Calculated properties

crystal	symmetry	system	functional	remark	result
β-SiC	-	B–B defect pair (B_Si–B_Si), most stable geometry for each charge state	HSE06 hybrid DFT	not checked against measurements	relaxation volume of the defect with charge 0 -9.8 Å^3; lower bound over defect orientations of the formation energy change per unit tensile biaxial strain in the (001) plane, defect charge 0 166 meV/%; biaxial strain coefficient of the defect formation energy ((001) plane, tensile positive), highest value over all orientations, charge state 0 234 meV/%; minimum ∂E_form/∂ε over orientations, uniaxial tension along [110] with lateral relaxation, charge state 0 35 meV/%; rate of change of the formation energy with uniaxial-stress tensile strain along [110], q = 0, highest value over orientations 140 meV/%
Si	-	C–O defect pair (C_i–O_i), most stable geometry for each charge state	HSE06 hybrid DFT	-	relaxation volume of the defect with charge 0 15.4 Å^3; lower bound over defect orientations of the formation energy change per unit tensile biaxial strain in the (001) plane, defect charge 0 -216 meV/%; biaxial strain coefficient of the defect formation energy ((001) plane, tensile positive), highest value over all orientations, charge state 0 78 meV/%; minimum ∂E_form/∂ε over orientations, uniaxial tension along [110] with lateral relaxation, charge state 0 -161 meV/%; rate of change of the formation energy with uniaxial-stress tensile strain along [110], q = 0, highest value over orientations 62 meV/%
wurtzite ZnO	P63mc	Sb on Zn's site, in its lowest form at each charge	HSE06 hybrid DFT	not checked against measurements	ΔV_rel (q = +3, EF = EV) 19.8 Å^3; relaxation volume ΔV_rel of the +3 charge state, Fermi energy at the conduction band edge 27.6 Å^3; linear strain dependence of the formation energy under in-plane biaxial tension on (001), defect charge +3, Fermi level pinned at the valence band edge -289 meV/%; dE_f/dε (uniaxial stress ∥ [100], tensile ε > 0, q = +3, EF = E_VBM) -82 meV/%
Mo	-	Si–vacancy defect pair (Si_Mo–V_Mo), in the lowest-energy configuration along its migration path	r2SCAN meta-GGA	a rival form or path lies close; the same calculation in PBEsol missed its lab check	trace of the relaxation volume tensor -8.9 Å^3
o-HfO2	Pca2_1, No. 29	vacancy–vacancy defect pair (V_O–V_O), most stable geometry for each charge state	HSE06 hybrid DFT	not checked against measurements	ΔV_rel (q = +1, EF = EV) -2.7 Å^3; relaxation volume ΔV_rel of the +1 charge state, Fermi energy at the conduction band edge -1.3 Å^3
Ge	-	Cu in an interstitial position (Cu_i), most stable geometry for each charge state	HSE06 hybrid DFT	-	ΔV_rel (q = +1, EF = EV) 9.4 Å^3; relaxation volume ΔV_rel of the +1 charge state, Fermi energy at the conduction band edge 17.5 Å^3; linear strain dependence of the formation energy under in-plane biaxial tension on (001), defect charge +1, Fermi level pinned at the valence band edge -55 meV/%; dE_f/dε (uniaxial stress ∥ [110], tensile ε > 0, q = +1, EF = E_VBM) -27 meV/%
Ni2Si	Pnma	Ni vacancy, the 4c Ni site whose nearest neighbor is Si at 2.32 Å	r2SCAN meta-GGA	-	relaxation volume in a 192-site supercell -3.3 Å^3; vacancy-to-nearest-Si distance 2.22 Å
wurtzite GaN	P63mc	Hg on Ga's site, in its lowest form at each charge	HSE06 hybrid DFT	not checked against measurements	ΔV_rel (q = -1, EF = EV) 9.9 Å^3; relaxation volume ΔV_rel of the -1 charge state, Fermi energy at the conduction band edge 3.8 Å^3; linear strain dependence of the formation energy under in-plane biaxial tension on (001), defect charge -1, Fermi level pinned at the valence band edge -155 meV/%; dE_f/dε (uniaxial stress ∥ [100], tensile ε > 0, q = -1, EF = E_VBM) -53 meV/%
AlAs	-	substitutional Co on the Al site (Co_Al), most stable geometry for each charge state	HSE06 hybrid DFT	not checked against measurements	relaxation volume of the defect with charge 0 -1.4 Å^3; biaxial strain coefficient of the formation energy, (001) plane, tensile strain positive, charge state q = 0 7 meV/%; minimum ∂E_form/∂ε over orientations, uniaxial tension along [110] with lateral relaxation, charge state 0 -18 meV/%; rate of change of the formation energy with uniaxial-stress tensile strain along [110], q = 0, highest value over orientations 25 meV/%
zinc-blende Si0.5Ge0.5	-	B–vacancy defect pair (B_Ge–V_Si), ordered alloy, lowest-energy configuration for each charge state	r2SCAN meta-GGA	the spin is unsure; not checked against measurements	ΔV_rel (q = -1, EF = EV) -23.1 Å^3; relaxation volume ΔV_rel of the -1 charge state, Fermi energy at the conduction band edge -20.3 Å^3; linear strain dependence of the formation energy under in-plane biaxial tension on (001), defect charge -1, Fermi level pinned at the valence band edge 158 meV/%; dE_f/dε for uniaxial stress ∥ [110] (ε > 0 in tension, q = -1, EF = E_VBM, min. over orientations) 53 meV/%; max. dE_f/dε over orientations (uniaxial stress ∥ [110], tensile ε > 0, q = -1, EF = E_VBM) 100 meV/%
diamond (C)	-	substitutional Sn (Sn_C), most stable geometry for each charge state	DD-r2SCAN	-	relaxation volume of the defect with charge 0 16.7 Å^3; biaxial strain coefficient of the formation energy, (001) plane, tensile strain positive, charge state q = 0 -874 meV/%; dE_f/dε (uniaxial stress ∥ [110], tensile ε > 0, q = 0) -433 meV/%
IrSi	Pnma, No. 62	bound C–vacancy pair, with the vacancy on the Si site,, C in 4-fold Ir coordination	r2SCAN meta-GGA	rough, from a coarse k-mesh	trace of the relaxation volume tensor -2.8 Å^3
monoclinic ZrO2	P21/c	Tc on Zr's site, in its lowest form at each charge	HSE06 hybrid DFT	not checked against measurements	relaxation volume of the defect with charge 0 -1.9 Å^3
alpha-Al2O3	-	Pt in an interstitial position (Pt_i), most stable geometry for each charge state	HSE06 hybrid DFT	not checked against measurements	relaxation volume of the defect with charge 0 24.7 Å^3; biaxial strain coefficient of the formation energy, (001) plane, tensile strain positive, charge state q = 0 -498 meV/%; minimum ∂E_form/∂ε over orientations, uniaxial tension along [100] with lateral relaxation, charge state 0 -190 meV/%; rate of change of the formation energy with uniaxial-stress tensile strain along [100], q = 0, highest value over orientations -165 meV/%
CuAl2	I4/mcm	Ar trapped at a vacancy of Cu, Ar next to 11 Al and 3 Cu, one Al atom moved from its own site to a site of Cu	r2SCAN meta-GGA	rough, from a coarse k-mesh	trace of the relaxation volume tensor 24.2 Å^3
zinc-blende BN	-	Ti in an interstitial position (Ti_i), in the lowest-energy configuration along its migration path	r2SCAN meta-GGA	a rival form or path lies close; not checked against measurements	ΔV_rel (q = +2, EF = EV) 19.6 Å^3; relaxation volume ΔV_rel of the +2 charge state, Fermi energy at the conduction band edge 20.7 Å^3
wurtzite BeO	-	Be monovacancy (V_Be), most stable geometry for each charge state	HSEsol	not checked against measurements	ΔV_rel (q = -1, EF = EV) 3.1 Å^3; relaxation volume ΔV_rel of the -1 charge state, Fermi energy at the conduction band edge -4.8 Å^3; linear strain dependence of the formation energy under in-plane biaxial tension on (001), defect charge -1, Fermi level pinned at the valence band edge -195 meV/%; dE_f/dε (uniaxial stress ∥ [100], tensile ε > 0, q = -1, EF = E_VBM) -73 meV/%
CaF2-type CoSi2	-	substitutional Pd on the Co site (Pd_Co)	RPBE	not checked against measurements	trace of the relaxation volume tensor 8.6 Å^3; slope of the defect formation energy versus biaxial strain in the (001) plane (tensile positive) -69 meV/%; ∂E_form/∂ε for [100] uniaxial loading with free lateral relaxation, tensile strain positive -21 meV/%
TiSi	Pnma, No. 62	off-center substitutional O at the Si site	r2SCAN meta-GGA	-	relaxation volume in a 192-site supercell -4.3 Å^3; distance from the point-defect atom to the closest titanium atom 1.89 Å; O defect-atom offset from the site center, Δr 0.81 Å; QTAIM charge of the O defect atom -1.34 e
Cu	-	Ge–vacancy defect pair (Ge_Cu–V_Cu), in the lowest-energy configuration along its migration path	RPBE	a rival form or path lies close; the same calculation in PBEsol missed its lab check	trace of the relaxation volume tensor -0.9 Å^3
B20 CoSi	P213	Ru on Co's site	DFT (PBEsol)	not checked against measurements	trace of the relaxation volume tensor 5.6 Å^3; local magnetic moment on the solute atom 0.0 Bohr magnetons; change in total magnetic moment due to the defect 0.0 Bohr magnetons; slope of the defect formation energy versus biaxial strain in the (001) plane (tensile positive) -102 meV/%; ∂E_form/∂ε for [100] uniaxial loading with free lateral relaxation, tensile strain positive -37 meV/%
rutile SnO2	P4_2/mnm, No. 136	Ga–vacancy defect pair (Ga_Sn–V_O), most stable geometry for each charge state	HSEsol	not checked against measurements	ΔV_rel (q = +2, EF = EV) -2.2 Å^3; relaxation volume ΔV_rel of the +2 charge state, Fermi energy at the conduction band edge 14.9 Å^3
ZnGaInO4	P2/m, No. 10	substitutional Sc on the Ga site (Sc_Ga), ordered-cation model, ground-state structure for each q	HSE06 hybrid DFT	not checked against measurements	relaxation volume of the defect with charge 0 6.1 Å^3; biaxial strain coefficient of the formation energy, (001) plane, tensile strain positive, charge state q = 0 -36 meV/%; dE_f/dε (uniaxial stress ∥ [100], tensile ε > 0, q = 0) 0 meV/%
InP	-	vacancy–H defect pair (V_In–H_i), most stable geometry for each charge state	HSE06 hybrid DFT	-	ΔV_rel (q = -2, EF = EV) -12.8 Å^3; relaxation volume ΔV_rel of the -2 charge state, Fermi energy at the conduction band edge -41.2 Å^3; linear strain dependence of the formation energy under in-plane biaxial tension on (001), defect charge -2, Fermi level pinned at the valence band edge 52 meV/%; dE_f/dε for uniaxial stress ∥ [110] (ε > 0 in tension, q = -2, EF = E_VBM, min. over orientations) 19 meV/%; max. dE_f/dε over orientations (uniaxial stress ∥ [110], tensile ε > 0, q = -2, EF = E_VBM) 32 meV/%
zircon-type HfSiO4	-	Ti in an interstitial position (Ti_i), in the lowest-energy configuration along its migration path	DFT (PBEsol)	not checked against measurements	ΔV_rel (q = +2, EF = EV) 11.0 Å^3; relaxation volume ΔV_rel of the +2 charge state, Fermi energy at the conduction band edge 18.3 Å^3
CuAu-type In0.5Ga0.5As	-	Ga-on-As antisite (Ga_As), ordered alloy, lowest-energy configuration for each charge state	r2SCAN meta-GGA	not checked against measurements	relaxation volume of the defect with charge 0 1.2 Å^3; biaxial strain coefficient of the formation energy, (001) plane, tensile strain positive, charge state q = 0 78 meV/%; minimum strain derivative of the defect formation energy over orientations, uniaxial tension along [100] of the tetragonal cell, charge state 0 -42 meV/%; upper limit over orientations of the formation energy vs. tensile strain slope, [100] uniaxial stress in the tetragonal setting, charge 0 119 meV/%
AlN	-	B–Ge defect pair (B_Al–Ge_Al), most stable geometry for each charge state	DD-r2SCAN	not checked against measurements	ΔV_rel (q = +1, EF = EV) -9.6 Å^3; relaxation volume ΔV_rel of the +1 charge state, Fermi energy at the conduction band edge -2.6 Å^3; linear strain dependence of the formation energy under in-plane biaxial tension on (001), defect charge +1, Fermi level pinned at the valence band edge 311 meV/%; dE_f/dε for uniaxial stress ∥ [100] (ε > 0 in tension, q = +1, EF = E_VBM, min. over orientations) 106 meV/%; max. dE_f/dε over orientations (uniaxial stress ∥ [100], tensile ε > 0, q = +1, EF = E_VBM) 119 meV/%
beta-Ga2O3	C2/m, No. 12	K in an interstitial position (K_i), in the lowest-energy configuration along its migration path	HSE06 hybrid DFT	a rival form or path lies close; not checked against measurements	ΔV_rel (q = +1, EF = EV) 21.9 Å^3; relaxation volume ΔV_rel of the +1 charge state, Fermi energy at the conduction band edge 29.3 Å^3
C54 TiSi2	Fddd, No. 70	substitutional C on the Si site (C_Si)	RPBE	not checked against measurements	trace of the relaxation volume tensor -6.9 Å^3; slope of the defect formation energy versus biaxial strain in the (001) plane (tensile positive) 66 meV/%; ∂E_form/∂ε for [100] uniaxial loading with free lateral relaxation, tensile strain positive 18 meV/%
low quartz (SiO2)	-	Cu in an interstitial position (Cu_i), most stable geometry for each charge state	HSE06 hybrid DFT	a doubtful state; not checked against measurements	ΔV_rel (q = -1, EF = EV) 41.0 Å^3; relaxation volume ΔV_rel of the -1 charge state, Fermi energy at the conduction band edge 24.1 Å^3; linear strain dependence of the formation energy under in-plane biaxial tension on (001), defect charge -1, Fermi level pinned at the valence band edge -228 meV/%; dE_f/dε for uniaxial stress ∥ [100] (ε > 0 in tension, q = -1, EF = E_VBM, min. over orientations) -113 meV/%; max. dE_f/dε over orientations (uniaxial stress ∥ [100], tensile ε > 0, q = -1, EF = E_VBM) -107 meV/%
α-quartz GeO2	P3121	interstitial F, in the lowest form on its migration path	DFT (PBEsol)	a rival form or path lies close; not checked against measurements	ΔV_rel (q = -1, EF = EV) 16.1 Å^3; relaxation volume ΔV_rel of the -1 charge state, Fermi energy at the conduction band edge 11.1 Å^3
Pt	Fm-3m, No. 225	H at a vacancy trap site, H in 3-fold Pt coordination	r2SCAN meta-GGA	run without spin, though r2SCAN would give the crystal moments; rough, from a coarse k-mesh	trace of the relaxation volume tensor -3.9 Å^3